DFT results

crystal & symmetry & functional & mean Bader charge (Y) [e] & mean Bader charge (Bi) [e] & mean Bader charge (O) [e] & mean Bader charge (Se) [e] \\
\hline
tetragonal YBi$_{2}$O$_{4}$Se & #123 & DFT-r2SCAN & 2.28 & 1.83 & -1.31 & -0.72 \\